{"compound": "luzonite (Cu3AsS4)", "system": "As-site Zn, 1 in 5", "method": "DFT (r2SCAN)", "unit-cell parameter a [Å]": 5.254, "c-axis length [Å]": 10.48, "average bond length at the dopant site (4 nearest neighbors) [Å]": 2.307, "volume change per atom [%]": -0.220}
{"compound": "TiV2WN2 (titanium vanadium tungsten nitride)", "space_group": "Imm2", "system": "(010) surface plane, 8.4 Å film", "method": "hybrid DFT (HSE06)", "workfunction [eV]": 3.75}